Calculated properties

Li4NiFeO6 [#5] by r2SCAN+U -> conduction-band effective mass 2.90 m0